Computed values

Crystal & Symmetry & Case & Method & Remark & Result \\
\hline
gaseous Ir(OH) & - & name: hydroxoiridium & binary-encounter-Bethe (BEB) theory on Hartree-Fock orbitals with an ωB97M-V threshold & not checked against measurements; its ionization threshold is unsure & 10 eV total electron ionisation (EI) cross-section 0.239 Å²; 12 eV total electron ionisation (EI) cross-section 0.821 Å² \\
dissociation of adsorbed HCHO into adsorbed CH2 and O on Cl-precovered Ir(111) (7.8 Cl atoms per nm²) & - & lateral cell area: 1.03 nm² & optB88-vdW//rev-vdW-DF2 & the same calculation in rev-vdW-DF2 missed its lab check on clean surfaces' barriers; the layer rearranges into a higher form than its reference, and a lower one may exist; the barrier may be too high, as the path starts above the reactants' lowest state; the search may have missed a lower arrangement of the layer; a lower path, on which other bonds change too, may exist & reverse activation barrier from the separately adsorbed products 1.40 eV \\
OH-terminated α-cristobalite SiO2(101), 4.9 single SiOH/nm² & - & reaction O-Co(C5H5)* + H2 → O-CoH* + CpH (co-reactant's ligand exchange; following O-H* + CoCp2 → O-Co(C5H5)* + CpH; the grafted Co is bonded to one O and one OH of the surface), lateral cell area of 1.63 nm² & ωB97M-V//r2SCAN+rVV10 & r2SCAN+rVV10 missed its lab check on barriers; a spin crossing wasn't calculated; its electronic state is in doubt; the reference surface isn't in its lowest form & energy of the transition state above the separated reactants 0.85 eV \\
the reaction H2O* + O* → 2 OH* on Al/Ru-terminated RuAl(110) & - & - & harmonic transition-state theory on r2SCAN+rVV10//rev-vdW-DF2 & the same calculation in rev-vdW-DF2 missed its lab check on barriers; the slab's lower magnetic state isn't used & log10(k_f/s⁻¹) at 200 °C, per site at unit coverages 9.5; log10(k_f/s⁻¹) at 300 °C, per site at unit coverages 9.9; log10(k_f/s⁻¹) at 400 °C, per site at unit coverages 10.1; base-10 logarithm of the per-site reverse rate constant in s⁻¹ at 300 °C and unit coverages 8.4 \\
hydroxylated anatase TiO2(001) slab with 4.7 terminally bound OH per nm² of surface & - & surface Ti atom (bonded to 4 O, and to O of the adsorbate; 1.5 Å below the adsorbate-free surface's top heavy atom) beside reacted acetone (turned into C3H7O2 (with OH from the slab, on Ti)), adsorbed at an areal density of 0.78/nm² & PBEsol ΔSCF on r2SCAN+rVV10 geometries & the real surface's full reconstruction is left out; other products may be lower; less sure for a transition metal in a compound & ΔE_B(Ti 2p3/2) relative to the substrate line -0.32 eV \\
gas-phase dissociation S(NHMe)(NEtMe) → S(NHMe) + NEtMe & - & - & PBE0-D3(BJ)//ωB97X-D3(BJ) & not checked against measurements & bond strength (BDE, 0 K) 2.00 eV \\
exchange reaction Ta(CH3O)5(g) + AlCl3(g) → Ta(CH3O)4Cl(g) + Al(CH3O)Cl2(g) & - & - & PBE0-D3(BJ)//ωB97X-D3(BJ) & not checked against measurements & TS enthalpy at 298 K relative to separated reactants (singlet pathway, step 1 of 2) -161.4 kJ/mol \\
free film of layered hexagonal (P63/mmc) GaN & - & adsorbate-free, bulk and surface energy contributions only & r2SCAN+rVV10 & this method missed its lab check; rough under about 2 nm & thickness below which it is more stable than the wurtzite (P63mc) phase (at that phase's density) 0.84 nm \\
bare β-Si3N4(0001) & - & C atom (bonded to 2 H, N and C; C-N 1.46 Å, C-C 1.53 Å; one of 3 alike) of intact adsorbed Zr(NEtMe)4, coverage 0.67 per nm² & HSE06 ΔSCF on r2SCAN+rVV10 geometries & its lab check passed, but had no case like this; the surface is metastable, as it has a lower form; partly dissociated, with a bond stretched by over 18% & E_B(C 1s) (adsorbate-free surface E_vac = 0, calibrated to one experimental line) 291.37 eV \\
alpha-alumina & #167 & Ga_Al–V_O center, ground-state structure at each charge state q & HSE06 & not checked against measurements & E_f(strained) − E_f(unstrained) for q = +2 at E_F = E_VBM, hydrostatic ΔV/V_0 = -1.5% 154 meV; E_f(strained) − E_f(unstrained) for q = +2 at E_F = E_VBM, hydrostatic ΔV/V_0 = +1.5% -156 meV; strain-induced shift in formation energy under -2% in-plane biaxial strain on (001), q = +2, E_F = E_VBM 434 meV; strain-induced shift in formation energy under +2% in-plane biaxial strain on (001), q = +2, E_F = E_VBM -63 meV; ΔE_form (-1% strain, uniaxial stress ∥ [100], q = +2, E_F at VBM, most stable orientation) 74 meV; ΔE_form (+1% strain, uniaxial stress ∥ [100], q = +2, E_F at VBM, most stable orientation) -18 meV \\
CH3CHI adsorbate on Ru(0001) precovered with ethylcyclopentadienyl at an areal density of 1.9 nm⁻² & - & lateral cell area: 1.59 nm² & optB88-vdW//rev-vdW-DF2 & the same calculation in rev-vdW-DF2 missed its lab check on clean surfaces; the clean surface's cell may differ in width & E_ads − E_ads(clean surface), positive if weaker 0.02 eV \\
amorphous indium zinc oxide with an atomic In:Zn ratio of 2:1 & - & O atom (bonded to 3 In and 1 Zn; 3.78 Å from the defect) at interstitial H (charge +1; as a hydroxyl; nearest metals Zn at 2.3 Å, In at 2.6 Å, In at 2.7 Å, In at 2.8 Å and In at 3.0 Å) & r2SCAN & such values missed their lab check; a learned potential made the glass & electric quadrupole coupling constant C_Q of the O-17 nucleus 2.68 MHz; quadrupolar asymmetry 0.31 \\
the gas-phase dissociative electron attachment e⁻ + Te(NH2)(NHtBu) → Te(NHtBu)⁻ + NH2 & - & - & ωB97M-V//ωB97X-D3(BJ) & not checked against measurements & thermodynamic threshold energy at 0 K 0.67 eV \\
bulk GaAs (F-43m) in which 1.56% of the gallium sites are occupied by lead (impurity density 3.4×10²⁰ cm⁻³) & - & periodically doped with neutral impurities, r2SCAN cell parameters from before doping, excluding SOC & LAK on r2SCAN geometries & not checked against measurements; its carriers are neither clearly free nor bound; the conduction band edge is ill-defined & doping-induced shift of the lowest level of the split conduction band edge (minority spin) -0.141 eV; spectral weight of the lowest minority-spin CBM-derived level 39 %; doping-induced energy shift of the second-lowest CBM sublevel, minority spin 0.041 eV; spectral weight of the second-lowest CBM-derived level (minority spin) 59 % \\
amorphous gallium zinc oxide with an atomic Ga:Zn ratio of 1:2 & - & O atom (bonded to 3 Zn; to 1 Ga and 2 Zn without the defect; 1.46 Å from the defect) at interstitial H (charge -1; as a hydroxyl; nearest metals Ga at 2.4 Å, Zn at 2.5 Å, Zn at 2.5 Å, Zn at 2.7 Å and Zn at 2.7 Å) & r2SCAN & not checked against measurements; a learned potential made the glass; metals trap two of the electrons, and in HSE06 such forms are almost never as stable as charge +1; includes a lasting rearrangement of the glass; without the cell's charged background, about 0.2 eV higher per unit of positive charge; with the core hole its sign may differ & initial-state O 1s core-level shift (CLS) from the mean O binding energy in the defect-free film 0.19 eV; initial-state O 1s core-level shift (CLS) from the same atom's binding energy in the pristine structure 0.39 eV \\
(100) HfF4 surface & - & ligand transfer F* + Ti(NMe2)4 → NMe2* + TiF(NMe2)3, which hands NMe2 to a top Hf atom (originally bonded to 6 F), A = 1.52 nm² per surface cell & r2SCAN+rVV10 & - & product-state length of the new N-Hf bond 1.98 angstrom \\